At the r2SCAN level, Os replacing Al in sapphire (Al2O3) (in its lowest form at each charge) (remark: the supercell may bias an open shell's anisotropy; not checked against measurements) shows an algebraically smallest eigenvalue of Pij, the elastic dipole tensor, in the 0 charge state (positive if the crystal expands) of 11.7 eV, a middle principal value of the elastic dipole tensor Pij at q = 0 (positive = expands the crystal) of 12.7 eV and a maximum eigenvalue of the elastic dipole tensor Pij for q = 0 (positive = expansive) of 12.7 eV.

According to DD-r²SCAN, a complex of Ca replacing Ga and Fe replacing Ga in wurtzite GaN (P6_3mc, #186) (in its lowest form at each charge) (remark: not checked against measurements) has an algebraically smallest eigenvalue of Pij, the elastic dipole tensor, in the 0 charge state (positive if the crystal expands) of 10.6 eV, a middle principal value of the elastic dipole tensor Pij at q = 0 (positive = expands the crystal) of 16.1 eV and a maximum eigenvalue of the elastic dipole tensor Pij for q = 0 (positive = expansive) of 16.1 eV.

At the DD-r²SCAN level, Cr replacing Al in rhombohedral LaAlO3 (R-3c, #167) (in its lowest form at each charge) (remark: rough, as the host's stress is far from linear; the supercell may bias an open shell's anisotropy; not checked against measurements) shows an algebraically smallest eigenvalue of Pij, the elastic dipole tensor, in the 0 charge state (positive if the crystal expands) of 5.3 eV, a middle principal value of the elastic dipole tensor Pij at q = 0 (positive = expands the crystal) of 6.4 eV and a maximum eigenvalue of the elastic dipole tensor Pij for q = 0 (positive = expansive) of 6.4 eV.

According to r2SCAN, a complex of a substitutional S impurity and a substitutional Sn impurity in diamond cubic Si (in its lowest form at each charge) has a lowest principal elastic dipole moment at charge +2 and EF = Ev (positive sign: defect expands the lattice) of 6.7 eV, a middle principal elastic dipole moment at charge +2, Fermi level at VBM (sign convention: positive expands the crystal) of 7.3 eV and a highest principal component of the elastic dipole tensor, P_max (charge state +2, Fermi level at the valence band maximum, positive for expansion of the host) of 7.3 eV.

According to r2SCAN, a complex of Ca replacing Al and Ge replacing Al in w-AlN (in its lowest form at each charge) (remark: not checked against measurements) has an algebraically smallest eigenvalue of Pij, the elastic dipole tensor, in the 0 charge state (positive if the crystal expands) of 14.1 eV, a middle principal value of the elastic dipole tensor Pij at q = 0 (positive = expands the crystal) of 17.6 eV and a maximum eigenvalue of the elastic dipole tensor Pij for q = 0 (positive = expansive) of 19.2 eV.

According to HSE06, a complex of a substitutional Al impurity and a substitutional Sn impurity in diamond (C) (in its lowest form at each charge) has an algebraically smallest eigenvalue of Pij, the elastic dipole tensor, in the 0 charge state (positive if the crystal expands) of 54.3 eV, a middle principal value of the elastic dipole tensor Pij at q = 0 (positive = expands the crystal) of 76.0 eV and a maximum eigenvalue of the elastic dipole tensor Pij for q = 0 (positive = expansive) of 78.4 eV.

At the r2SCAN level, a complex of Mg replacing Si and P replacing Si in 4H-SiC (in its lowest form at each charge) (remark: not checked against measurements) shows a lowest principal elastic dipole moment at charge -1 and EF = Ev (positive sign: defect expands the lattice) of 5.3 eV, a middle principal elastic dipole moment at charge -1, Fermi level at VBM (sign convention: positive expands the crystal) of 7.6 eV and a highest principal component of the elastic dipole tensor, P_max (charge state -1, Fermi level at the valence band maximum, positive for expansion of the host) of 7.9 eV.

According to PBEsol, Co replacing Ta in rock-salt TaC (remark: not checked against measurements) has a lowest principal elastic dipole moment (positive sign: defect expands the lattice) of -5.2 eV, a second-largest principal component of the elastic dipole tensor (positive if the defect expands the lattice) of -5.2 eV and an elastic dipole tensor, max. principal value (> 0 for expansion) of -4.9 eV.

At the r2SCAN level, Ca on Ga's site next to a vacancy of O in β-Ga2O3 (C2/m) (in its lowest form at each charge) (remark: not checked against measurements) shows a lowest principal elastic dipole moment at charge +1 and EF = Ev (positive sign: defect expands the lattice) of 5.1 eV, a middle principal elastic dipole moment at charge +1, Fermi level at VBM (sign convention: positive expands the crystal) of 10.4 eV and a highest principal component of the elastic dipole tensor, P_max (charge state +1, Fermi level at the valence band maximum, positive for expansion of the host) of 14.0 eV.

According to HSE06, a complex of Lu replacing Hf and Si replacing Hf in monoclinic HfO2 (in its lowest form at each charge) (remark: not checked against measurements) has a lowest principal elastic dipole moment at charge -1 and EF = Ev (positive sign: defect expands the lattice) of -9.4 eV, a middle principal elastic dipole moment at charge -1, Fermi level at VBM (sign convention: positive expands the crystal) of 8.7 eV and a highest principal component of the elastic dipole tensor, P_max (charge state -1, Fermi level at the valence band maximum, positive for expansion of the host) of 13.9 eV.

At the DD-r²SCAN level, Ca on Zr's site next to Ge on Zr's site in monoclinic ZrO2 (P21/c) (in its lowest form at each charge) (remark: the pair may not be bound; not checked against measurements) shows a lowest principal elastic dipole moment at charge -4 and EF = Ev (positive sign: defect expands the lattice) of 16.8 eV, a middle principal elastic dipole moment at charge -4, Fermi level at VBM (sign convention: positive expands the crystal) of 21.0 eV and a highest principal component of the elastic dipole tensor, P_max (charge state -4, Fermi level at the valence band maximum, positive for expansion of the host) of 38.3 eV.

At the DD-r²SCAN level, a complex of Li replacing Zn and Li replacing Zn in wurtzite ZnO (P6_3mc, #186) (in its lowest form at each charge) (remark: the pair may not be bound; not checked against measurements) shows a lowest principal elastic dipole moment at charge -2 and EF = Ev (positive sign: defect expands the lattice) of -6.3 eV, a middle principal elastic dipole moment at charge -2, Fermi level at VBM (sign convention: positive expands the crystal) of -6.1 eV and a highest principal component of the elastic dipole tensor, P_max (charge state -2, Fermi level at the valence band maximum, positive for expansion of the host) of -5.6 eV.

At the r2SCAN level, a complex of Al replacing Zr and Ti replacing Hf in ordered Hf0.5Zr0.5O2 (Pc, #7) (an ordered alloy, in its lowest form at each charge) (remark: the pair may not be bound; the supercell may bias an open shell's anisotropy; not checked against measurements) shows a lowest principal elastic dipole moment at charge -3 and EF = Ev (positive sign: defect expands the lattice) of -3.2 eV, a middle principal elastic dipole moment at charge -3, Fermi level at VBM (sign convention: positive expands the crystal) of 1.2 eV and a highest principal component of the elastic dipole tensor, P_max (charge state -3, Fermi level at the valence band maximum, positive for expansion of the host) of 10.9 eV.

According to r2SCAN, a complex of Be replacing B and Be replacing B in c-BN (in its lowest form at each charge) (remark: the pair may not be bound; not checked against measurements) has a lowest principal elastic dipole moment at charge -2 and EF = Ev (positive sign: defect expands the lattice) of 13.0 eV, a middle principal elastic dipole moment at charge -2, Fermi level at VBM (sign convention: positive expands the crystal) of 14.4 eV and a highest principal component of the elastic dipole tensor, P_max (charge state -2, Fermi level at the valence band maximum, positive for expansion of the host) of 15.3 eV.

According to DD-r²SCAN, F on O's site next to Y on Hf's site in HfSiO4 (I41/amd) (in its lowest form at each charge) (remark: not checked against measurements) has an algebraically smallest eigenvalue of Pij, the elastic dipole tensor, in the 0 charge state (positive if the crystal expands) of 11.3 eV, a middle principal value of the elastic dipole tensor Pij at q = 0 (positive = expands the crystal) of 12.7 eV and a maximum eigenvalue of the elastic dipole tensor Pij for q = 0 (positive = expansive) of 16.3 eV.

According to DD-r²SCAN, a complex of P replacing Si and Ti replacing Si in β-Si3N4 (in its lowest form at each charge) (remark: the supercell may bias an open shell's anisotropy; not checked against measurements) has an algebraically smallest eigenvalue of Pij, the elastic dipole tensor, in the 0 charge state (positive if the crystal expands) of 4.0 eV, a middle principal value of the elastic dipole tensor Pij at q = 0 (positive = expands the crystal) of 10.0 eV and a maximum eigenvalue of the elastic dipole tensor Pij for q = 0 (positive = expansive) of 16.9 eV.

According to PBEsol, Br in an interstitial position in zinc-blende GaP (in the lowest form on its migration path) (remark: not checked against measurements) has a lowest principal elastic dipole moment at charge +1 and EF = Ev (positive sign: defect expands the lattice) of 8.0 eV, a middle principal elastic dipole moment at charge +1, Fermi level at VBM (sign convention: positive expands the crystal) of 8.3 eV and a highest principal component of the elastic dipole tensor, P_max (charge state +1, Fermi level at the valence band maximum, positive for expansion of the host) of 26.8 eV.

According to DD-r²SCAN, a complex of As replacing Si and a vacant Si site in alpha-quartz SiO2 (in its lowest form at each charge) (remark: the supercell may bias an open shell's anisotropy; depends on the cell's size; not checked against measurements) has an algebraically smallest eigenvalue of Pij, the elastic dipole tensor, in the 0 charge state (positive if the crystal expands) of -24.1 eV, a middle principal value of the elastic dipole tensor Pij at q = 0 (positive = expands the crystal) of 4.3 eV and a maximum eigenvalue of the elastic dipole tensor Pij for q = 0 (positive = expansive) of 12.4 eV.

At the DD-r²SCAN level, Ta in an interstitial position in zinc-blende GaAs (in its lowest form at each charge) shows an algebraically smallest eigenvalue of Pij, the elastic dipole tensor, in the 0 charge state (positive if the crystal expands) of 4.7 eV, a middle principal value of the elastic dipole tensor Pij at q = 0 (positive = expands the crystal) of 4.7 eV and a maximum eigenvalue of the elastic dipole tensor Pij for q = 0 (positive = expansive) of 9.2 eV.

At the r2SCAN level, Ni in an interstitial position in anatase TiO2 (I4_1/amd, #141) (in the lowest form on its migration path) (remark: a rival form or path lies close; the supercell may bias an open shell's anisotropy; not checked against measurements) shows a lowest principal elastic dipole moment at charge +2 and EF = Ev (positive sign: defect expands the lattice) of 5.9 eV, a middle principal elastic dipole moment at charge +2, Fermi level at VBM (sign convention: positive expands the crystal) of 11.2 eV and a highest principal component of the elastic dipole tensor, P_max (charge state +2, Fermi level at the valence band maximum, positive for expansion of the host) of 13.3 eV.

According to DD-r²SCAN, Sb on Sn's site next to Zn on Sn's site in rutile SnO2 (P42/mnm) (in its lowest form at each charge) (remark: the supercell may bias an open shell's anisotropy; not checked against measurements) has an algebraically smallest eigenvalue of Pij, the elastic dipole tensor, in the 0 charge state (positive if the crystal expands) of -6.3 eV, a middle principal value of the elastic dipole tensor Pij at q = 0 (positive = expands the crystal) of -3.7 eV and a maximum eigenvalue of the elastic dipole tensor Pij for q = 0 (positive = expansive) of 4.2 eV.

At the DD-r²SCAN level, Y on Zr's site next to a vacancy of O in ZrSiO4 (I41/amd) (in its lowest form at each charge) (remark: not checked against measurements) shows a lowest principal elastic dipole moment at charge +1 and EF = Ev (positive sign: defect expands the lattice) of 5.4 eV, a middle principal elastic dipole moment at charge +1, Fermi level at VBM (sign convention: positive expands the crystal) of 10.3 eV and a highest principal component of the elastic dipole tensor, P_max (charge state +1, Fermi level at the valence band maximum, positive for expansion of the host) of 19.8 eV.

At the DD-r²SCAN level, a complex of Si replacing Al and Te replacing As in zinc-blende AlAs (F-43m, #216) (in its lowest form at each charge) (remark: the pair may not be bound; not checked against measurements) shows a lowest principal elastic dipole moment at charge +2 and EF = Ev (positive sign: defect expands the lattice) of 3.8 eV, a middle principal elastic dipole moment at charge +2, Fermi level at VBM (sign convention: positive expands the crystal) of 3.8 eV and a highest principal component of the elastic dipole tensor, P_max (charge state +2, Fermi level at the valence band maximum, positive for expansion of the host) of 4.7 eV.

According to HSE06, Ar in an interstitial position in wurtzite BeO (in the lowest form on its migration path) (remark: a rival form or path lies close; not checked against measurements) has an algebraically smallest eigenvalue of Pij, the elastic dipole tensor, in the 0 charge state (positive if the crystal expands) of 24.1 eV, a middle principal value of the elastic dipole tensor Pij at q = 0 (positive = expands the crystal) of 24.1 eV and a maximum eigenvalue of the elastic dipole tensor Pij for q = 0 (positive = expansive) of 48.3 eV.